DFT results

amorphous In-Ga-Zn-O (In:Ga:Zn = 5:1:6), O atom (bonded to 3 In and 1 Zn; 3.43 Å from the defect) at an O vacancy (charge 0; the missing O was bonded to 2 In and 2 Zn; nearest metals In at 1.6 Å, In at 1.9 Å, Zn at 2.3 Å, Zn at 2.7 Å and Zn at 2.9 Å)
functional: LAK on r2SCAN geometries
remark: such values missed their lab check; a learned potential made the glass; the sign means little, as η is near 1
C_Q(¹⁷O): -1.71 MHz

amorphous In-Ga-Zn-O (In:Ga:Zn = 2:3:1), Ga atom (bonded to 5 O; 3.96 Å from the defect) at an O vacancy (charge 0; the missing O was bonded to 1 In and 2 Ga; nearest metals Ga at 1.6 Å, Ga at 1.6 Å, In at 2.3 Å, Ga at 3.5 Å and Ga at 3.8 Å)
functional: r2SCAN
remark: such values missed their lab check; a learned potential made the glass
nuclear quadrupole coupling constant C_Q of ⁷¹Ga: -35.7 MHz
quadrupole asymmetry parameter η: 0.48

hydroxylated monoclinic HfO2(-111), with 2.3 terminal OH and 2.3 bridging OH per nm², C atom (in C4H12N2Sb; bonded to 3 H and N; 1.1 Å above the adsorbate-free surface's top heavy atom; one of 3 alike) of the adsorbed product of the step O-H* + Sb(NMe2)3 → O-Sb(NMe2)2* + HNMe2, coverage 0.76 per nm²
functional: HSE06 ΔSCF on r2SCAN+rVV10 geometries
remark: not checked against measurements; the product may have lower forms; less sure, as electrons probably drifted into a level that the hole pulls down
core-level C 1s binding-energy shift (relative to C bonded to 3 H and N in gaseous Sb(NMe2)3): -0.09 eV

amorphous oxide of In and Zn in the atomic ratio 5:1, O atom (bonded to 3 In; 3.28 Å from the defect) at an O vacancy holding one H (charge +1; as H on metal; the missing O was bonded to 4 In; nearest metals In at 2.0 Å, In at 2.4 Å, In at 2.5 Å, In at 2.7 Å and Zn at 3.1 Å)
functional: HSE06 on r2SCAN geometries
remark: such values missed their lab check; a learned potential made the glass
C_Q(¹⁷O): 5.28 MHz

Y2O3(111) (bixbyite, hydroxylated, bridging OH: 3.1 nm⁻²), C atom (in C2H6Al; bonded to 3 H and Al; C-Al 1.97 Å) of the adsorbed product of the step O-H* + AlMe3 → O-AlMe2* + CH4, surface concentration Γ = 0.52 nm⁻²
functional: r2SCAN+rVV10
remark: the product may have lower forms
carbon–hydrogen bond length: 1.10 angstrom
vertical distance above the highest heavy atom of the adsorbate-free surface: 2.2 angstrom

bare AlN(10-10), etch step *Al + *NH2 + HF(g) → *Al-F + NH3(g) (HF turning NH2 into NH3; once the site has reacted with 2 HF), 0.93 nm² cell
functional: rev-vdW-DF2//r2SCAN+rVV10
remark: not checked against measurements
ΔE_ads prior to reaction (< 0 when bound): -1.14 eV
net energy change from isolated reactants to isolated products: -0.67 eV

MgF2(110), ligand transfer F* + SiCl3(CH3) → Cl* + SiFCl2(CH3), which hands Cl to a top Mg atom (originally bonded to 5 F), 1.58 nm² cell
functional: RPBE//r2SCAN+rVV10
remark: not checked against measurements; the ligand ends on another atom
energy of reaction between the separated reactants and the separated products: 0.08 eV
E_des(product): -0.56 eV

amorphous CaMgSi2O6, reaction Si-O + HF → Si-F + H-O of one molecule with one Si-O bond, at one 1.67 Å bond picked as typical, with the attacked Si bonded to 4 O, and the leaving O to 2 Si and 1 Ca at angles of 88° and 111° to the bond
functional: r2SCAN+rVV10
remark: a learned potential made the glass; other bonds change too; rough, as the saddle's unstable mode wasn't resolved
zero-point correction to E_TS, with the free gas and the empty glass as reference: 0.08 eV

hydroxylated (0001) surface of α-Al2O3 with a bridging OH density of 15.3 nm⁻², Al atom (in C4H10AlO3; bonded to 2 C and O, and to 2 O of the surface) of the adsorbed product of the step O-AlEt2* + O3 → O-AlEt(CH2CH2-OOOH)* (earlier: AlEt3 monomer binds at O-H and loses Et as C2H6), surface concentration Γ = 0.73 nm⁻²
functional: PBEsol ΔSCF on r2SCAN+rVV10 geometries
remark: its lab check passed, but had no case like this; the product may have lower forms
Al 2p3/2 core-level shift with respect to the substrate line: -0.22 eV

reaction ZrBr4(g) + 3 Al(CH3)3(g) → ZrAl3(s) + 5/2 C2H6(g) + 4 CH3Br(g)
functional: r2SCAN+rVV10//rev-vdW-DF2
remark: this method missed its lab check, putting depositions too far uphill
reaction energy (electronic): 2.63 eV
ΔG_rxn (200 °C, each gas at 1 bar): 2.39 eV
ΔG_rxn (300 °C, each gas at 1 bar): 2.28 eV
ΔG_rxn (400 °C, each gas at 1 bar): 2.20 eV

substitutional Sn replacing one Ti atom at a depth of 4.2 Å beneath the TiN(100) surface
functional: rev-vdW-DF2
z(Sn) − z(top atoms of clean surface): -4.26 angstrom
off-site relaxation distance of tin: 0.01 angstrom
shortest Sn–N distance: 2.13 angstrom
Sn Bader charge: 2.01 e
max. host atom displacement: 0.12 angstrom

(101) surface of α-cristobalite SiO2 with 4.9 Q³ silanols/nm², band of the C-C stretch of CH3 bonded to C (mixed with the symmetric N-C stretch of CH2 bonded to C and N; rock of CH3 bonded to C; the 2nd highest in wavenumber of 3 such; one mode per cell) at the reacting site after the step O-H* + SiMe3(NEt2) → O-SiMe2(NEt2)* + CH4, simulation cell of 1.6 nm²
functional: PBEsol
remark: such values missed their lab check in r2SCAN+rVV10; the product may have lower forms
harmonic vibrational frequency: 1004 cm-1